Computed values

NbTa2V3C6 (P-3m1, trigonal) | r2SCAN meta-GGA | formation enthalpy -0.62 eV atom⁻¹
BaMg2SbBi (P3m1, trigonal) | r2SCAN meta-GGA | c13 20.64 GPa | c33 69.52 GPa | c44 28.28 GPa | Hill-averaged Poisson ratio 0.221 | speed of sound (longitudinal, polycrystalline) 3.746 km s⁻¹ | transverse wave speed cT in a polycrystalline solid 2.241 km s⁻¹
stannite-type HgCu2GeS4, -2.25% uniaxial strain along [110] | r2SCAN meta-GGA | lowest zone-center optical phonon frequency (negative if imaginary) 42.97 1/cm
CdRb2Cl2Br2 (I4/mmm, tetragonal) | DFT-LDA | cell volume per atom 30.5 Å³/atom
Sc4Mo2AsTe (Cmmm) | DFT (PBEsol) | cell volume per atom 20.2 Å³/atom
PtGaF6 (C2/m) | rVV10 | GH 21.78 GPa | Hill-averaged Young's modulus 56.50 GPa | Hill-averaged Poisson ratio 0.297
BiAs2PS6 (Pm, monoclinic) | PET-MAD-S 1.6+D3(BJ) (machine-learned potential) | cell volume per atom 22.4 Å³/atom
AcHgO6I (P312), +3% biaxial strain in the (10-10) plane, other dimensions held | DD-RSH-CAM | calculated min. direct gap 4.464 eV
CoMgGe (P4/nmm, tetragonal), -0.75% biaxial strain in the (001) plane | PET-OMAD-S (machine-learned potential) (remark: without LO-TO splitting) | highest-frequency Γ mode without LO–TO splitting 300 1/cm
AuBrCl (P21/m) | DFT (PBEsol) | N(E) within ~0.2 eV of EF 0.749 states/eV per atom
LiZrIrGe (F-43m) | DFT (PBEsol) | c44 103.8 GPa | Hill-averaged Poisson ratio 0.301 | speed of sound (longitudinal, polycrystalline) 5.093 km s⁻¹ | transverse wave speed cT in a polycrystalline solid 2.716 km s⁻¹ | elastic-constant Debye temperature TD 366.4 K
GaY3N (Pm-3m, cubic) | WC | calculated E_gap 0.00 eV
WTi2 (I4/mmm, tetragonal), +3% biaxial strain in the (001) plane, other dimensions held | r2SCAN meta-GGA | nearest-neighbor distance averaged over all atoms 2.754 angstrom | shortest Ti–neighbor distance in the first coordination shell 2.754 angstrom | longest Ti bond length in the first coordination shell 3.344 angstrom
TiNi (Pmma), on the lattice of TiPd | SevenNet-l3i5 (machine-learned potential) (remark: without LO-TO splitting) | highest-frequency Γ mode without LO–TO splitting 157 1/cm
B4P2AsSb (P3m1, trigonal) | DFT (PBEsol) | lowest zone-center optical phonon frequency (negative if imaginary) 90.68 1/cm
LaYGaSi (Amm2) | DFT-LDA | calculated E_gap 0.00 eV
ScInAg2Se3S (P1, triclinic) | DFT (PBEsol) | average electron effective mass 0.27 m₀
Y4Te3S4 (C2/m), +3.6% shear strain between [100] and [010] | DFT-LDA | E_strained − E_unstrained 3.054 meV/atom | σ_shear 1.052 GPa
Li5Se (P-62m, hexagonal), on the lattice of Ag5Se | r2SCAN meta-GGA | N(E) within ~0.2 eV of EF 0.308 states/eV per atom | polarization-averaged intraband plasma energy 2.927 eV | ab-plane unscreened plasma frequency 2.814 eV | Drude plasma frequency for light polarized along c 3.141 eV | product of resistivity and electron mean free path, averaged over directions 26.80 10⁻¹⁶ Ω m² | ρλ figure of merit for basal-plane transport 29.95 10⁻¹⁶ Ω m²
CaNiCu2 (R3m) | HSE06 hybrid DFT (remark: without LO-TO splitting) | highest-frequency Γ mode without LO–TO splitting 248 1/cm
AlMnRh2 (P4/mmm, tetragonal) | MACE-MPA-0 (machine-learned potential) | lowest zone-center optical phonon frequency (negative if imaginary) 129.6 1/cm
Pt6Ti2HfSr3 (Cmmm, orthorhombic) | AM05 (remark: doubtful: it includes the strain energy of another functional's geometry) | formation enthalpy -0.75 eV atom⁻¹
Ba4Te3O (Pm-3m) | PET-MAD-S 1.6+D3(BJ) (machine-learned potential) | bulk modulus B 35 GPa
SnCdGe2P4 (I-4, tetragonal), on the lattice of CdZnGe2P4 | HLE17 | N(E) within ~0.2 eV of EF 0.525 states/eV per atom